First-principles data

With r²SCAN, we obtain for a Ga atom (neighbours O at 1.86, 1.88 and 1.88 Å; H at 1.57 Å; nearest metal Zn at 2.94 Å; 1.57 Å from the defect) at an O vacancy holding one H (charge -1; as H on metal; the missing O was bonded to 2 Ga and 2 Zn; nearest metals Ga at 1.8 Å, Zn at 2.5 Å, Ga at 2.9 Å, In at 3.3 Å and Zn at 3.5 Å) in amorphous InGaZnO₄ with a low mass density of 5.24 g cm⁻³ (remark: such values missed their lab check; a learned potential made the glass; it may ionize in a larger cell; metals trap two of the electrons, and in HSE06 such forms are almost never as stable as charge +1; includes a lasting rearrangement of the glass; the sign means little, as η is near 1) a C_Q(⁷¹Ga) of -18.8 MHz and an EFG tensor asymmetry of 0.91. With LAK on r2SCAN geometries, we obtain for an O atom (bonded to 1 Ga and 3 Zn; 3.61 Å from the defect) at interstitial H (charge +1; as a hydroxyl; nearest metals In at 2.5 Å, Zn at 2.5 Å, Zn at 2.5 Å, Zn at 2.7 Å and In at 2.8 Å) in amorphous InGaZnO_x (In/Ga/Zn molar ratio 1/1/4) (remark: such values missed their lab check; a learned potential made the glass; includes a lasting rearrangement of the glass) a ¹⁷O QCC (C_Q) of -4.24 MHz. With PBEsol, we obtain for the band of the O-H stretch of weakly hydrogen-bonded OH bonded to Si (4 modes per cell) at the reacting site before the step O-H* + MoOCl4 → O-MoOCl3* + HCl on alpha-cristobalite SiO₂ (101) surface carrying 4.9 × 10¹⁴ single silanols/cm² (1.6 nm² supercell) (remark: not checked against measurements) an infrared band strength per cell for out-of-plane polarisation of 56 km/mol. With r²SCAN, we obtain for a Ga atom (bonded to 4 O; 3.42 Å from the defect) at an O vacancy (charge 0; the missing O was bonded to 1 In, 1 Ga and 2 Zn; nearest metals Ga at 1.4 Å, Zn at 1.4 Å, In at 2.5 Å, Zn at 2.7 Å and Zn at 3.4 Å) in amorphous InGaZnO_x (In/Ga/Zn molar ratio 1/3/2) (remark: such values missed their lab check; a learned potential made the glass) a C_Q(⁷¹Ga) of 14.0 MHz and an EFG tensor asymmetry of 0.10. With r2SCAN ΔSCF, we obtain for an O atom (bonded to 2 Ti at 2.12 to 2.32 Å and 2 Zr at 2.13 to 2.17 Å; 2.9 Å from the defect's centre; 1.6 Å into the orthorhombic Hf0.5Zr0.5O2 from the electrode's outer plane that the polarization points towards) at Al on Ti's site (in the electrode's outer plane that the polarization points towards) in a stack of orthorhombic Hf0.5Zr0.5O2 between TiN(111) electrodes (remark: atoms' shifts narrowly missed their lab check; one small model of the interface; includes a wider rearrangement of the stack; atoms move off their sites; the stack's own moments are left out) an O 1s BE shift vs. the same atom without the defect of -0.35 eV. With DD-r2SCAN, we obtain for Si-site P in beta-trisilicon tetranitride (most stable geometry for each charge state) (remark: not checked against measurements) a relaxation volume ΔV_rel of the +1 charge state, Fermi energy at the valence band edge of -3.1 Å^3, a V_rel (q = +1, E_F = CBM) of -0.8 Å^3, a formation energy shift per percent of tensile biaxial (001) strain, q = +1, at E_F = E_V of 63 meV/%, a rate of change of the formation energy with uniaxial-stress tensile strain along [100], q = +1, Fermi energy at the valence band edge, lowest value over orientations of 7 meV/% and a max ∂E_form/∂ε for [100] uniaxial stress, tension positive, maximum taken over orientations, charge state q = +1, ε_F = VBM of 25 meV/%. Calculations on the In(OH)₂ + H channel of gas-phase InH(OH)₂ dissociation with B2GP-PLYP-D3(BJ)//ωB97X-D3(BJ) (remark: not checked against measurements) yield a 0 K bond dissociation energy of 2.80 eV. Calculations on the reaction Ir(CH2CHCH2)3* + O* → Ir(CH2CHCH2)2(CH2CCH2)* + OH* on Ir(211) with rev-vdW-DF2 (remark: this method missed its lab check; a much lower path may exist) yield a barrier height from the separately adsorbed reactants of 2.53 eV. With one-shot HSE06 on r2SCAN+rVV10 orbitals and geometries, we obtain for a free-standing (-101) film of 8 cation layers cut from monoclinic (P21/c) HfO2 (in-plane lattice relaxed, with areas as cut, bare) (remark: not checked against measurements; the k-mesh can miss a band edge) an energy from the valence band maximum to the vacuum level (average of both surfaces) of 7.90 eV, a mean electron affinity of the two faces of 2.04 eV and a computed band gap (counting any surface states) of 5.9 eV. With PBE0-D3(BJ)/SMD//B3LYP-D4, we obtain for the aqueous cleavage of the In-O bond of In(OH)2(H2O)-OGa(OH)2(H2O) (a cluster model of an oxide of In, Ga, Zn or Sn, such as IGZO or ITO) by HF with H3O⁺ (3 more waters included explicitly, 1 mol dm⁻³ etchant with its components already associated, metal first takes up the new ligand) (remark: this method missed its lab check; the metal has fewer neighbors than in many solids, so may react far more easily than its film; the metal may hold too few waters; ωB97M-V's barriers on metals are below measured ones; forms with a further bridge, which can be much lower, were left out) a maximum Gibbs energy rise from the reactants or any minimum to a later transition state at 25 °C of 46.6 kJ mol⁻¹ and a lg(k/s⁻¹) per bond from Eyring theory at 25 °C and c(preassociated etchant) = 1 mol/L of 4.6. With r2SCAN+rVV10 with PBEsol's Born charges and ε∞, we obtain for rutile TiO2 with 1 Hf for Ti in 8 formula units ((001) film at +2% biaxial strain, space group C2, the ideal rutile cell's axes a ≤ b, single domain at 0 K and fixed strain) (remark: this method missed its lab check; functionals disagree on how polar it is; the cell is polar, so this may be a frozen ferroelectric's response; undoped rutile TiO2 comes out much too soft) a mean static dielectric constant ε_0 of 213, a static relative permittivity along the film normal of 188, a static relative permittivity along the a axis of 225, a static dielectric constant along b of 225 and a total (ionic + electronic) dielectric constant in the c direction of 188. With transition-state theory on r2SCAN+rVV10, we obtain for the reaction Hf(NMe2)4 → Hf(NMe2)3* + NMe2* (Hf(NMe2)4 = tetrakis(dimethylamido)hafnium) at a full inhibitor layer of 1,2,4-triazole (bound by triazole → C2H3N3*; 3.8 per nm²) on clean Ru(0001) surface (lateral cell area 1.57 nm², under 10 Pa of gas) (remark: not checked against measurements; an unconfirmed saddle; the inhibitors move aside, over an unknown barrier; the product can fall back, so it assumes a further step that takes 1 s; with estimated vibrations) a log₁₀ of the net reaction rate per surface site (s⁻¹) at 150 °C, side reactions ignored of -16.5, a log₁₀ of the net reaction rate per surface site (s⁻¹) at 250 °C, side reactions ignored of -17.2 and a log₁₀ of the net reaction rate per surface site (s⁻¹) at 350 °C, side reactions ignored of -17.6. Calculations on the gas-phase reaction MgCl(NiPr2) → MgCl + NiPr2 with ωB97M(2)//PBE0-D3(BJ) (remark: not checked against measurements) yield an enthalpy of bond dissociation at 298 K of 292.1 kJ mol⁻¹. Calculations on the nearest metal to an H on metal at an O vacancy holding one H (charge +1) in amorphous InGaZnO_x (In/Ga/Zn molar ratio 5/1/6) with r2SCAN ΔSCF (remark: not checked against measurements; a learned potential made the glass; without the cell's charged background, about 0.2 eV higher per unit of positive charge) yield an average Ga 2p chemical shift at 4 gallium sites from the mean gallium binding energy in the defect-free film of 0.33 eV, a lowest Ga 2p binding energy shift among 4 Ga sites with respect to the Ga average in the defect-free film of 0.15 eV, a Ga 2p core-level binding energy shift relative to the Ga average in the defect-free film (maximum over 4 sites where the atom is Ga) of 0.50 eV, an average In 3d chemical shift at 4 indium sites from the mean indium binding energy in the defect-free film of 0.20 eV, a lowest In 3d binding energy shift among 4 In sites with respect to the In average in the defect-free film of 0.11 eV and an In 3d core-level binding energy shift relative to the In average in the defect-free film (maximum over 4 sites where the atom is In) of 0.33 eV. With optB88-vdW//r2SCAN+rVV10, we obtain for the reaction Ru(EtCp)2 → C14H17Ru* + H* (by C-H scission, and then H2O leaves to the gas, taking the surface's OH with it; Ru(EtCp)2 = bis(ethylcyclopentadienyl)ruthenium) on Cu₂O(100) with a bridging OH density of 5.6 nm⁻², as a model of the native oxide on Cu (1.43 nm² surface unit cell) (remark: r2SCAN+rVV10 missed its lab check on barriers) an energy barrier with respect to the adsorbed state of 1.66 eV and a transition-state energy relative to the separated reactants of 0.49 eV. With r²SCAN, we obtain for H interstitial in 10:1:1 (In:Ga:Zn) amorphous In-Ga-Zn oxide (q = -1, d(H–In) = 1.92 Å, 1.97 Å, d_min(H···O) = 2.47 Å) (remark: a learned potential made the glass; this method's wavenumbers just missed their lab check) a frequency of the highest harmonic H mode of 1169 cm⁻¹ and a Bader charge on H of -0.41 e. With r2SCAN on HSE06 geometries, we obtain for substitutional Ge complexed with a H interstitial in diamond cubic elemental silicon in Fd3̄m (charge 0, spin 1/2, about C3v symmetry, nucleus: Si with 4 Si at 2.34 to 2.36 Å, 8.15 Å from the atom with the most spin, mean of 3 alike) (remark: this charge is never the stable one; probably depends on the cell's size; the isotropic part lacks core polarization) an A_iso(²⁹Si) of -23.8 MHz and an anisotropic ²⁹Si hyperfine constant b (A∥ = a + 2b) of -0.76 MHz. Calculations on an O atom (bonded to 1 In and 3 Zn; 2.19 Å from the defect) at an O vacancy (charge 0; the missing O was bonded to 2 In and 2 Zn; nearest metals Zn at 1.7 Å, In at 2.2 Å, In at 2.6 Å, Zn at 3.0 Å and Ga at 3.1 Å) in amorphous InGaZnO_x (In/Ga/Zn molar ratio 1/1/2) with LAK on r2SCAN geometries (remark: such values missed their lab check; a learned potential made the glass; the sign means little, as η is near 1) yield a ¹⁷O QCC (C_Q) of -2.89 MHz. Calculations on the gas-phase dissociation ZrF4(thf) → ZrF3(thf) + F (thf: tetrahydrofuran) with PBE0-D3(BJ)//ωB97X-D3(BJ) (remark: not checked against measurements) yield a 0 K bond dissociation energy of 6.61 eV. With LAK, we obtain for NiAs-type CuSn (remark: not checked against measurements) a Fermi surface area (both spin channels included) of 31.9 Å⁻², a Fermi velocity averaged over the Fermi surface of 12.9 ×10⁵ m/s and a density of states at the Fermi level of 0.299 states/(eV atom). With r2SCAN + a Boltzmann size-effect model, we obtain for C49 zirconium disilicide ((111) single crystal, in-plane transport perpendicular to [101̄], fully diffuse surface scattering (p = 0)) (remark: not checked against measurements; its bulk resistivity comes from a calculation that missed its lab check) a ρ_film (5 nm, 295 K) of 75.0 μΩ·cm, a ρ_film (10 nm, 295 K) of 55.0 μΩ·cm and a ρ_film (20 nm, 295 K) of 43.9 μΩ·cm. Calculations on ZnMe2 adsorbed on bare Mo(110) (coverage 0.89 per nm², reacted: split into ZnCH3 (on Mo) and CH3 (on Mo), 1 Zn-C bond opened) with rev-vdW-DF2 (remark: the same calculation in r2SCAN+rVV10 missed its lab check; other products may be lower) yield a ΔE_ads, reactive, from the gas phase (exothermic < 0) of -2.24 eV. With PBEsol on r2SCAN geometries, we obtain for an extra Y atom in amorphous Ta36Si14N50 (relaxed from the largest voids, mean over sites) (remark: not checked against measurements; a learned potential made the glass; the glass settled further at some sites) an E_sol (ref. bulk Y) of -2.47 eV. With B2GP-PLYP-D3(BJ)//ωB97X-D3(BJ), we obtain for the dissociative attachment process e + CHFClI → Cl + CHFI⁻ in the gas phase (remark: not checked against measurements) a thermochemical threshold at 0 K of 1.86 eV. With r2SCAN+rVV10//rev-vdW-DF2, we obtain for bond scission in adsorbed NCCN to give 2 CN* on Rh(111) (remark: the same calculation in rev-vdW-DF2 missed its lab check; the slab's lower magnetic state isn't used) a forward activation barrier from the adsorbed reactant of 0.63 eV. With r²SCAN, we obtain for interstitial H in amorphous Ga-Zn oxide (Ga:Zn = 1:2) (mean over sites, Fermi level at the conduction band minimum, against ½H2) (remark: a learned potential made the glass; not checked against measurements) a formation energy of the defect in the +1 charge state of -0.58 eV and an energy of formation at charge -1, taking only the hydride form for charge -1 of 0.72 eV. With PBEsol ΔSCF on r2SCAN+rVV10 geometries, we obtain for an F atom (in F4Mo; bonded to Mo; one of 3 alike) of reacted MoF6 (split into F4Mo (on Al and O) and 2 × F (on Al)) on bare α-Al₂O₃ (0001) substrate (adsorbate coverage of 0.73 per nm²) (remark: not checked against measurements; other products may be lower; less sure, as electrons probably drifted into a level that the hole pulls down) a chemical shift ΔE_b of the fluorine 1s binding energy relative to fluorine bonded to molybdenum in MoF₆ vapour of -3.04 eV. Calculations on antipolar orthorhombic (Pbca) Hf0.5Zr0.5O2 with Gd on 12.5% of the cation sites and Nb on 12.5% of the cation sites (stress-free, one quasi-random Hf12Zr12Gd4Nb4O64 cell) with r2SCAN+rVV10 yield an average Bader charge of Gd of 2.20 e, an average Bader charge of Hf of 2.73 e, an average Bader charge of Zr of 2.69 e, an average Bader charge of Nb of 2.87 e and an average Bader charge of O of -1.33 e. Calculations on a F interstitial in TiAlN₂ in I4₁/amd (most stable site, F takes a site of N and pushes that atom out, F next to 2 Al and 3 Ti and 1 N, host N displaced off the lattice sites, F taken from F2 gas) with RPBE on rescaled r2SCAN geometries (remark: not checked against measurements) yield a solution energy E_sol excluding zero-point energy of 1.95 eV and an energy of dissolution (r2SCAN ZPVE included) of 1.99 eV. With r²SCAN, we obtain for Co on Sn's site in rutile SnO2 in P42/mnm an unpaired electron count at charge +1 of 2, an unpaired electron count at charge 0 of 1, a Co local moment for q = +1 (PAW sphere) of 1.35 Bohr magnetons and a Co local moment for q = 0 (PAW sphere) of 0.90 Bohr magnetons. Calculations on monoclinic (P21/c) ZrO2 with Se on 1.56% of the anion sites (fully relaxed Zr₃₂O₆₃Se supercell) with PBEsol (remark: not checked against measurements) yield a short lattice constant of the pseudocubic cell of 5.136 Å, an intermediate pseudocubic lattice parameter of 5.253 Å and a longest pseudocubic lattice constant of 5.265 Å. Calculations on the gas-phase dissociative ionization e⁻ + SnF(NH2) → SnF + NH2⁺ + 2 e⁻ with r2SCAN-D4//ωB97X-D3(BJ) (remark: not checked against measurements) yield a thermochemical threshold at 0 K of 14.32 eV.